Computed values

Q: What does r2SCAN+rVV10 shifted to the HSE06 gap give for C12H21NO2 [P-1]?
A: The long-wavelength refractive index is 1.63, the electronic dielectric constant is 2.66, the 589 nm refractive index is 1.65, the Δn(λ → ∞) is 0.179, the birefringence Δn at 589 nm is 0.205 and the νd is 41.

Q: What does r2SCAN+U shifted to the HSE06 gap give for chromium(II,III) fluoride (Cr2F5) [C2/c]?
A: The long-wavelength refractive index is 1.59, the electronic dielectric constant is 2.53, the 589 nm refractive index is 1.63, the Δn(λ → ∞) is 0.039, the birefringence Δn at 589 nm is 0.055 and the direct absorption edge (α = 1 μm⁻¹) is 2.64 eV.

Q: What does r2SCAN+rVV10 shifted to the HSE06 gap give for Fr3Rb(TeO3)2 [P-3m1]?
A: The long-wavelength refractive index is 1.77, the electronic dielectric constant is 3.14, the 589 nm refractive index is 1.81, the Δn(λ → ∞) is 0.063, the birefringence Δn at 589 nm is 0.071 and the νd is 31.

Q: What does r2SCAN shifted to the HSE06 gap give for Hf2ON2 [P1]?
A: The long-wavelength refractive index is 2.47, the electronic dielectric constant is 6.12, the 589 nm refractive index is 2.57, the Δn(λ → ∞) is 0.027, the birefringence Δn at 589 nm is 0.030 and the νd is 21.